binary-encounter-Bethe (BEB) theory on Hartree-Fock orbitals with an ωB97M-V threshold run on gaseous Mo(allyl)(CO)2, name: (allyl)dicarbonylmolybdenum (remark: not checked against measurements; Hartree-Fock's electronic state may differ from DFT's; a ground state's spin is unsure) finished: total cross section for ionization by electron impact at 8 eV = 0.0951 Å², total cross section for ionization by electron impact at 10 eV = 0.794 Å², total cross section for ionization by electron impact at 12 eV = 1.88 Å², total cross section for ionization by electron impact at 15 eV = 3.55 Å², total cross section for ionization by electron impact at 20 eV = 6.92 Å², total cross section for ionization by electron impact at 30 eV = 12.4 Å²
binary-encounter-Bethe (BEB) theory on Hartree-Fock orbitals with an ωB97M-V threshold run on gaseous HfCp(NMe2), name: (cyclopentadienyl)(dimethylamido)hafnium (remark: not checked against measurements; Hartree-Fock's electronic state may differ from DFT's; spin-contaminated) finished: total cross section for ionization by electron impact at 8 eV = 1.00 Å², total cross section for ionization by electron impact at 10 eV = 2.38 Å², total cross section for ionization by electron impact at 12 eV = 4.12 Å², total cross section for ionization by electron impact at 15 eV = 6.61 Å², total cross section for ionization by electron impact at 20 eV = 11.5 Å², total cross section for ionization by electron impact at 30 eV = 18.4 Å²
binary-encounter-Bethe (BEB) theory on Hartree-Fock orbitals with an ωB97M-V threshold run on gaseous Mo(O)Me, name: methyloxomolybdenum (remark: not checked against measurements; Hartree-Fock's electronic state may differ from DFT's) finished: total cross section for ionization by electron impact at 8 eV = 0.0375 Å², total cross section for ionization by electron impact at 10 eV = 0.295 Å², total cross section for ionization by electron impact at 12 eV = 0.694 Å², total cross section for ionization by electron impact at 15 eV = 1.61 Å², total cross section for ionization by electron impact at 20 eV = 3.67 Å², total cross section for ionization by electron impact at 30 eV = 6.39 Å²
binary-encounter-Bethe (BEB) theory on Hartree-Fock orbitals with an ωB97M-V threshold run on gaseous V(NMe2)2, name: bis(dimethylamido)vanadium (remark: not checked against measurements; Hartree-Fock's electronic state may differ from DFT's) finished: total cross section for ionization by electron impact at 8 eV = 0.247 Å², total cross section for ionization by electron impact at 10 eV = 0.849 Å², total cross section for ionization by electron impact at 12 eV = 1.72 Å², total cross section for ionization by electron impact at 15 eV = 3.47 Å², total cross section for ionization by electron impact at 20 eV = 7.46 Å², total cross section for ionization by electron impact at 30 eV = 13.4 Å²